Calculated properties

r2SCAN with HSE06 band edges predicts that an interstitial silver atom in ordered ZnSe0.25S0.75 (space group #215) (chemically ordered alloy, growth conditions giving the lowest formation energy, Δμ(Ag) = 0 eV with respect to elemental Ag) (remark: a lower state may be missing; not checked against measurements) has a formation energy with Fermi level at valence band top (charge +1) of 0.49 eV, a formation energy with Fermi level at valence band top (charge -1) of 6.22 eV and a formation energy with Fermi level in mid gap of 2.01 eV.

r2SCAN+rVV10 with HSE06 band edges predicts that antimony-site scandium in BiSbTe3 (space group #10) (ordered phase of the alloy, optimal growth conditions for incorporation, chemical potentials of -3.61 eV (Sc) and -0.33 eV (Sb) relative to their elemental references) (remark: an unsure finite-size correction; not checked against measurements) has a formation energy with Fermi level at valence band top (charge +2) of 1.03 eV, a formation energy with Fermi level at valence band top (charge 0) of 0.17 eV and a formation energy with Fermi level in mid gap of 0.17 eV.

r2SCAN+rVV10 with HSE06 band edges predicts that an interstitial sodium atom in α-dibismuth tritelluride (dopant-favourable growth limit, μ_Na − μ_Na(elemental) = -1.67 eV) (remark: a lower state may be missing; not checked against measurements) has a formation energy with Fermi level at valence band top (charge +1) of -0.03 eV and a formation energy with Fermi level in mid gap of 0.39 eV.

hybrid DFT (HSE06) predicts that an interstitial chromium atom in ordered Ga0.125Al0.875N (space group #8) (chemically ordered alloy, elemental reservoirs (Δμi = 0 for all species)) (remark: a lower state may be missing; a hybrid suits this metal reservoir poorly; not checked against measurements) has a formation energy with Fermi level at valence band top (charge -1) of 12.45 eV and a formation energy with Fermi level at valence band top (charge -2) of 17.67 eV.